| compound | symmetry | functional | volume per atom [Å^3/atom] |
|---|---|---|---|
| ordered Cs0.4Li0.6At | C2/m, no. 12 | HSE06 | 43.0 |
| GaZnAsS | R3m, no. 160 | HSE06 | 21.6 |
| TaMo3Ir8Co4 | Cm | HSE06 | 13.4 |
| Ra4TeSH4 | Cmmm, no. 65 | r2SCAN0 | 27.4 |